First-principles data

Calculations on a sheet of 2H-SnS2 [P-3m1] (2 layers) with PBEsol+D3(BJ) yield a cleaving energy of 0.52 J m-2.

Calculations on a nanosheet of Janus SnSSe [P3m1] (layer count 3) with PET-OMat-S+D3(BJ) (machine-learned potential) yield a cleaving energy of 0.36 J m-2.

Calculations on a sheet of HfPtS4 [P2/m] (3 layers) with PBE+D3(BJ) yield a cleaving energy of 0.35 J m-2.

With SevenNet-0+D3(BJ) (machine-learned potential), we obtain for a nanosheet of CuSbPCl [P3m1] (layer count 4) a cleaving energy of 0.62 J m-2.

Calculations on a nanosheet of ordered W₀.₅Mo₀.₅O₂ [Cm] (layer count 2) with PET-OMat-S+D3(BJ) (machine-learned potential) yield a cleaving energy of 0.41 J m-2.

With PET-OMat-S+D3(BJ) (machine-learned potential), we obtain for a nanosheet of BiSbTe₃ [R3m] (layer count 3) a cleaving energy of 0.39 J m-2.

Calculations on a nanosheet of monoclinic InSe (thickness 1 layer) with PET-OMat-S+D3(BJ) (machine-learned potential) yield a cleaving energy of 0.44 J m-2.

With LDA, we obtain for a nanosheet of BP [P6̄m2] (layer count 4) a cleaving energy of 0.17 J m-2.

With optB88-vdW, we obtain for a nanosheet of Sn₃ZrSe₈ [P3̄m1] (thickness 1 layer) a cleaving energy of 0.37 J m-2.

With rev-vdW-DF2, we obtain for a nanosheet of SnCuO₂ [P4mm] (layer count 2) (remark: doubtful) a cleaving energy of 0.32 J m-2.

With LDA, we obtain for a nanosheet of α-SnO [P4/nmm] (layer count 2) a cleaving energy of 0.57 J m-2.

Calculations on a nanosheet of ScSbTe₃ [P2/m] (layer count 3) with PBE+D3(BJ) yield a cleaving energy of 0.42 J m-2.

Calculations on a nanosheet of ordered W₀.₅Mo₀.₅Se₂ [C2/m] (layer count 2) with r2SCAN+rVV10 yield a cleaving energy of 0.37 J m-2.

Calculations on a nanosheet of β-MoTe₂ (thickness 1 layer) with PBE+D3(BJ) yield a cleaving energy of 0.59 J m-2.

Calculations on a nanosheet of WSSe [P3̄m1] (layer count 2) with PBE+D3(BJ) yield a cleaving energy of 0.56 J m-2.

With r2SCAN+D3(BJ), we obtain for a nanosheet of O1-CoO₂ (thickness 1 layer) a cleaving energy of 0.36 J m-2.